We ran r2SCAN+rVV10 on the (101) surface plane of SnSbSe3 in P2_1/m, no. 11 (outermost layer Sb, subsurface Se) and found that its direction-averaged surface stress (tensile positive) is 0.5 N/m. When the (110) surface plane of cubic Laves phase lanthanum dialuminide in Fd-3m, no. 227 (outermost layer half a plane of Al, subsurface LaAl) is calculated with r2SCAN, the direction-averaged surface stress (tensile positive) is 1.0 N/m. When the (101) surface plane of La3Ti2O7 in I4/mmm, no. 139 (outermost layer half a plane of La, subsurface O, La and O) is calculated with r2SCAN, the direction-averaged surface stress (tensile positive) is 0.9 N/m. When the (011) surface plane of C16H12NiO12 in P-1, no. 2 (outermost layer O, subsurface H and CH) is calculated with r2SCAN+rVV10, the direction-averaged surface stress (tensile positive) is 0.3 N/m.